Computed values

RaAs2O6 (space group P-31m, no. 162), +1.6% [1-100] uniaxial strain | DFT-HSE06 | mean transverse strain -0.451 %
CaSc2Pt3 (space group P4/mmm), -3% uniaxial strain along [001] | DFT-r2SCAN | mean transverse strain 0.933 %